Crystal & System & Method & Remark & Vertical ionization energy [eV] & Ionization energy (adiabatic) [eV] & Vertical first electron affinity [eV] & Adiabatic electron affinity (EA_a) [eV] & Anion vertical electron detachment energy (VEDE) [eV] \\
\hline
gaseous Bi(SiH3)2 & name: bis(silyl)bismuth & r2SCAN-D4//ωB97X-D3(BJ) & not checked against measurements & 7.81 & 7.61 & 1.70 & 1.87 & 1.98 \\